Calculated properties

compound; space group; system; method; remark; result
Ti-Mo-Zn compound Ti3Mo2Zn; No. 123; -; PBEsol; -; "frequency of the lowest Γ-point optical mode (negative values denote imaginary frequencies) 79.58 cm-1; ab-plane electron-phonon resistivity at 300 K 28.56 μΩ·cm; phonon-limited resistivity along the c axis at 300 K 51.27 μΩ·cm; λ 0.904; electron MFP at 300 K 2.490 nm"
Ti3VC2Sb2; No. 156; -; PBEsol+DMFT; -; calculated band gap 0.00 eV
BaNiSO; No. 63; -; CHGNet 0.3.0 (machine-learned potential); -; θD from the mean sound velocity 199.2 K
Cs4I3F; No. 221; -; PET-OMAD-S (machine-learned potential); -; incompressibility 11 GPa
Sr4SeTe3; Cmmm; on the lattice of Ca4SeTe3; HSE06; -; calculated band gap 2.05 eV
ordered Mg0.75Zn0.25O; No. 6; -; DD-r²SCANH; -; calculated band gap 5.86 eV
CuSnSb2 (copper tin antimonide); No. 65; -; HSE06; -; incompressibility 63 GPa
V-Pt-Ga compound V2PtGa; No. 123; -; HSE06; -; "near-Fermi-level density of states (DOS, window half-width ≈ 0.2 eV) 0.631 states/eV per atom; mean carrier speed at the Fermi energy 4.652 10⁵ m/s"
Hf-Ti-Mn-Au compound HfTiMnAu; No. 99; -; PET-OMat-S (machine-learned potential); -; frequency of the lowest Γ-point optical mode (negative values denote imaginary frequencies) 69.61 cm-1
SrPb2SnO (strontium lead tin oxide); No. 123; -; r2SCAN; -; calculated band gap 0.00 eV
Te; P3121; -1% uniaxial strain along [0001]; PBEsol+D3; doubtful: it relaxed to a cell whose proportions differ from the given one's by over 8%; "E(ε) − E(0) 0.604 meV per atom; applied uniaxial stress (σ > 0 for tension) -0.613 GPa"
KGaSnSeS3; No. 1; -; r2SCAN; -; formation energy from the elements -0.87 eV atom⁻¹
NaCuC2; P4/mmm; -2% biaxial strain in the (110) plane; r2SCAN; without LO-TO splitting; ω_max(Γ) 2069 cm-1
Cd2HfSnO6 (cadmium hafnium tin oxide); No. 146; ε_biax = -1.5% in the (0001) plane; HSE06; -; calculated band gap 3.71 eV
CaSb2SnO6; R3; -; TM; doubtful; electron effective mass m* 0.81 m_e
Sc-Zn compound Sc3Zn; No. 139; -; HSE06; doubtful: it relaxed to a cell whose proportions differ from the given one's by over 8%; cell volume per atom 22.1 Å^3/atom